DFT results

Calculations on SrSiAsP [No. 24] with r2SCAN yield an average bond length from P to its 2 closest atoms of 2.257 angstrom.
With HSE06, we obtain for MgAs$_2$P$_2$ [No. 14] an average bond length from P to its 2 closest atoms of 2.276 angstrom and an average bond length from As to its 2 closest atoms of 2.307 angstrom.
Calculations on Sr$_2$Al$_2$Si$_2$P$_5$N [No. 1] with r2SCAN yield an average bond length from P to its 2 closest atoms of 2.284 angstrom.